DFT results

Task: estimate the HSE06 result for the (101̄0) surface of Y₆GaSn₂ (P6̄2m) (t_film = 14.2 Å) (remark: doubtful: it includes the strain energy of another functional's geometry).
Answer: surface energy 1.0 J/m²